Calculated properties

compound; space group; functional; result
SrHCl; P4/nmm, tetragonal; r²SCAN; effective mass of electrons 0.55 m_e
CuPSe2; Pnma; r²SCAN; "reflectance at a wavelength of 450 nm 29 %; reflectance at a wavelength of 550 nm 29 %; reflectance at a wavelength of 633 nm 33 %; reflectance at a wavelength of 650 nm 33 %"
Sc3RhGa12; P4/mmm, tetragonal; r²SCAN; "real part of the dielectric function at 633 nm -6.8; imaginary part of the dielectric constant at a wavelength of 633 nm 34"
Bi2TeSI2; Pm, monoclinic; r2SCAN+rVV10; cell volume per atom 36.7 A^3/atom
Nb2PdS5; C2/m, monoclinic; r²SCAN; "C11 74.9 GPa; C12 32.7 GPa; C13 19.5 GPa; C22 205 GPa; C23 42.8 GPa; C33 165 GPa"
KBaHg6; P-6m2, hexagonal; r²SCAN; "K 3p PDOS per atom integrated over occupied states 6.0; band center ε_3p − EF of occupied K states -15.15 eV; Ba 5p PDOS per atom integrated over occupied states 6.0; band center ε_5p − EF of occupied Ba states -14.43 eV; Hg 5d PDOS per atom integrated over occupied states 10; band center ε_5d − EF of occupied Hg states -7.54 eV"
TlMgTiBr6; Cc, monoclinic; r2SCAN+U+rVV10; "mh* along b 4.7 m_e; mh* (16° from a) 12 m_e; mh at 16° to the (001) plane normal 35 m_e"
CuAuTe; C2/m, monoclinic; r2SCAN+rVV10; mean imaginary part of the interband dielectric function from 800 to 2500 nm 17
Ba2Ag3In6; P-62m, hexagonal; r²SCAN; "In 5p PDOS per atom integrated over occupied states 2.3; band center ε_5p − EF of occupied In states -2.47 eV"
EuGaTeO6; P-31c, trigonal; r²SCAN; formation enthalpy -2.04 eV atom⁻¹
FeAlO3; Pna21; r2SCAN+U; "∂Eg/∂p -1.9 meV/GPa; calculated band gap volume deformation potential 0.38 eV; calculated V(∂Eg^dir/∂V) 0.17 eV; d(log moment)/d(log volume) 0.09; incompressibility K 200 GPa"
Y5Ge3; P6_3/mcm, hexagonal; r²SCAN; "mean net atomic charge of Y from Bader analysis 1.44 e; mean net atomic charge of Ge from Bader analysis -2.27 e"